Compound & Symmetry & System & Method & Result \\
\hline
Nb$_{5}$V(100) slab & C2/m & 9.7 Å thick & DFT (r2SCAN) & density of states within about 0.2 eV of the Fermi level 1.063 states/eV per atom \\
ZrICl & C2/m & sheet, 1 layer & revTPSS & ionization energy 4.2 eV \\